Al<sub>2</sub>Co<sub>2</sub>Ni<sub>2</sub>CuAg (Cmmm) by TM => density of states within about 0.4 eV of the Fermi level 0.724 states/eV per atom, spin polarisation near the Fermi level -51.12 %, largest spin moment on one atom 0.970 μB
SrMnNiAs<sub>2</sub> (I-4m2) by vdW-DF-C09 => density of states within about 0.4 eV of the Fermi level 0.670 states/eV per atom, spin polarisation near the Fermi level 30.98 %, largest spin moment on one atom 3.076 μB
Mn4AuC2As (P-6m2) by N12 => density of states within about 0.4 eV of the Fermi level 0.606 states/eV per atom, spin polarisation near the Fermi level -27.57 %, largest spin moment on one atom 2.410 μB
Ba<sub>4</sub>GeP (P4/mmm), V<sub>Ge</sub><sup>×</sup> center, cell size N<sub>atoms</sub> = 24 by r2SCAN (remark: doubtful: the average over energy may be far from the value at the Fermi level itself, and can even change the other way) => density of states within about 0.4 eV of the Fermi level 0.691 states/eV per atom
fcc Ir, Cr<sub>Ir</sub> center, 1 out of 27 by HSE06 => density of states within about 0.4 eV of the Fermi level 0.602 states/eV per atom
MgLaSn (P6<sub>3</sub>/mmc) by PBEsol => density of states within about 0.4 eV of the Fermi level 0.393 states/eV per atom
alpha-Ta2C (P-3m1) by AM05 => density of states within about 0.4 eV of the Fermi level 0.297 states/eV per atom
SrRh<sub>2</sub>B<sub>2</sub>N (I4/mmm) by LDA => density of states within about 0.4 eV of the Fermi level 0.305 states/eV per atom
Zr3PtPd2Al3 (P31m), Au substituting for Pd, 1 in 6 by r²SCAN+rVV10 => density of states within about 0.4 eV of the Fermi level 0.608 states/eV per atom
Ca2BN (C2/m), neutral Ca vacancy (3-fold site), 24-atom cell by AM05 => density of states within about 0.4 eV of the Fermi level 0.341 states/eV per atom
Ti4P3 (I-43d), neutral Ti vacancy, 28-atom cell by r2SCAN => density of states within about 0.4 eV of the Fermi level 0.603 states/eV per atom
MgIrZn (Imma), Au<sub>Ir</sub> center, 25% Au substitution by PBEsol => density of states within about 0.4 eV of the Fermi level 0.431 states/eV per atom